First-principles data

crystal & symmetry & functional & result \\
\hline
TaZnGa2 & I-4m2 & r²SCAN & ρλ along the worst axis 16.0 ×10⁻¹⁶ Ω m² \\
Mn3FePd12 & P4/mmm & r²SCAN & ρλ along the worst axis 10.3 ×10⁻¹⁶ Ω m²; spin polarisation of the current 41 % \\
SrIrCuGe2 & I-4m2 & r²SCAN & ρλ along the worst axis 15.4 ×10⁻¹⁶ Ω m² \\
BaLa4S6 & Cmcm & r2SCAN+rVV10 & ρλ along the worst axis 607 ×10⁻¹⁶ Ω m² \\
ZnIn2Ga & R3m & r²SCAN & ρλ along the worst axis 10.1 ×10⁻¹⁶ Ω m² \\
VMn2Co5 & I4/mmm & r²SCAN & ρλ along the worst axis 16.1 ×10⁻¹⁶ Ω m²; spin polarisation of the current 40 % \\
Ba6AsSe2Br3 & C2/m & r2SCAN+rVV10 & ρλ along the worst axis 33.1 ×10⁻¹⁶ Ω m² \\
Sc2AgZn3 & Pmm2 & r²SCAN & ρλ along the worst axis 21.0 ×10⁻¹⁶ Ω m² \\